r2SCAN predicts that Y4BCF4 [P-3m1] has a ratio of the middle to the lowest plasma frequency of 10.7.